NpPb2RbCl8 (P2/m, No. 10), Np-237 Mossbauer data / r²SCAN / Np isomer shift δ (vs. NpAl2): 30 mm/s
NpK3F6 (P21/c, No. 14), Np-237 Mossbauer data / r²SCAN / Np isomer shift δ (vs. NpAl2): 35 mm/s